DFT results

WC gives SrTiO3 in Amm2, No. 38 (in the BaTiO3 lattice) a calculated Eg of 2.33 eV. Experiment gives unstrained SrTiO3 (Pm-3m) a band gap of 3.2 eV (298 K).